First-principles data

DFT (r2SCAN) gives NaAu₃Co₄O₈ [No. 44] a formation energy of -1.05 eV/atom. r²SCAN+rVV10+SOC gives the point defect Cd(Cu) (next to 8 Al and 3 Ni) in Ni₂Cu₄Al₉ [No. 164] (1 in 12) a density of states within about 0.4 eV of the Fermi level of 0.222 states/eV per atom. PET-MAD-S 1.6 (machine-learned potential) predicts that the (100) surface of Hf2PdGe2 [P4/mbm] (13.1 Å film) has a surface energy of 1.92 J/m2. HSE12s gives the YMn₂PN(100) surface [No. 63] (3.6 Å film) a largest spin moment on one atom of 4.127 μB. r²SCAN+SOC gives the point defect Sn(Zr) (6-fold site) in Zr₃AlN₂ [No. 194] (1 in 24) (remark: doubtful: it includes the strain energy of another functional's geometry) a substitution energy of 7.36 eV. SCAN+rVV10 gives Ca3GaO [Pm-3m] a density of states within about 0.4 eV of the Fermi level of 0.541 states/eV per atom. DFT (r2SCAN) gives the LaScAgGa(110) surface [No. 216] (5.1 Å film) a surface energy of 0.89 J/m2. PET-OMat-S (machine-learned potential) gives Sc₂Co₃Ga [No. 194] (remark: doubtful: it relaxed to a cell whose proportions differ from the given one's by over 8%) a volume of 14.3 Å³/atom. DFT (r2SCAN) predicts that Cd3HgSSe3 [Amm2] has a formation energy of -0.62 eV/atom. hybrid DFT (HSE06) gives the point defect Mnᵢ× in VMn₂Se₃ [No. 6] (24-atom cell) (remark: doubtful) a net spin moment of the cell of 5 μB. r²SCAN+SOC predicts that the (001) surface of SrPt4Ga2 [P42/mnm] (10.0 Å film) has a calculated band gap of 0.00 eV. DFT (r2SCAN) gives the VAlO₃(001) surface [No. 11] (14.0 Å film) (remark: not the ground state) an electron affinity of 5.03 eV. DFT (r2SCAN) predicts that PtCo₃Si₂ [No. 26] has a density of states within about 0.4 eV of the Fermi level of 0.510 states/eV per atom, a spin polarisation near the Fermi level of -32.78 % and a largest spin moment on one atom of 1.178 μB. MACE-MPA-0 (machine-learned potential) gives U₃ReO₁₂ [No. 229] a highest zone-centre vibration of the computed cell of 727.9 cm⁻¹. optPBE-vdW gives Pu2Pt [Pnma] (remark: doubtful: it includes the strain energy of another functional's geometry) a formation energy of -0.71 eV/atom. r²SCAN-L predicts that Ni₄Cu₅ [No. 139] has a net magnetic moment of 0.12 μB/atom. hybrid DFT (HSE06) predicts that the FeIr₂(001) surface [No. 12] (12.1 Å film) (remark: not the ground state) has a calculated band gap of 0.00 eV. DFT (r2SCAN) predicts that RbLiSnBr₃Cl₃ [No. 1] has a formation energy of -1.51 eV/atom. DFT (PBEsol) gives the Ca₂Mg₅Y(100) surface [No. 139] (8.0 Å film) (remark: doubtful) a density of states within about 0.2 eV of the Fermi level of 0.872 states/eV per atom. DFT (r2SCAN) gives a thin (001)-oriented layer of NbRh (about 11 Å thick) a work function of 4.27 eV. DFT (r2SCAN) gives the V₃C₂(010) surface [No. 63] (13.9 Å film) a work function of 4.67 eV. DFT (r2SCAN) gives Ba₄AgAs [No. 10] a density of states within about 0.4 eV of the Fermi level of 0.937 states/eV per atom. SOGGA gives the IrCo₂Pt(112̄0) surface [No. 166] (5.3 Å film) (remark: doubtful: it includes the strain energy of another functional's geometry) a surface energy of 2.86 J/m2. hybrid DFT (HSE06) gives a neutral O interstitial in FeBiO4 [Cmmm] (24-atom cell) (remark: doubtful: the cells may be in different spin or electronic states, so their differences needn't come from the stated change) a net spin moment of the cell of 15.27 μB. DFT (r2SCAN) predicts that Zr₆C₃N₂ [No. 12] has a density of states within about 0.4 eV of the Fermi level of 0.298 states/eV per atom. HSEsol predicts that Au substituting for Cu in ZrRhCuSi2 [I-4m2] (1 in 5) has a density of states within about 0.4 eV of the Fermi level of 0.338 states/eV per atom. hybrid DFT (HSE06) gives RbK₃Na₂As₂ [No. 156] a calculated widest gap near the Fermi level of 0.716 eV and a calculated gap between filled and empty levels of 0.716 eV. GFN1-xTB (tight binding) predicts that InAl₃P₃Sb [No. 8] has a volume of 23.1 Å³/atom. DFT-LDA gives the point defect Vac(Ga)× (site 2 of 4) in Ga₄Al₄N₇P [No. 8] (32-atom cell) (remark: doubtful: the moment doesn't fit the electron count, so bands are partly filled on this k-mesh) a net spin moment of the cell of 1.863 μB and a largest spin moment on one atom of 0.358 μB. DFT (PBEsol) predicts that the ZrTiO₄(100) surface [No. 113] (9.4 Å film) has an electron affinity of 4.48 eV. r²SCAN+rVV10 gives PtNi2Te3Se3 [R3] a formation energy of -0.33 eV/atom. DFT (r2SCAN) gives La3Pt2NiZn3 [P-62m] a density of states within about 0.4 eV of the Fermi level of 0.632 states/eV per atom.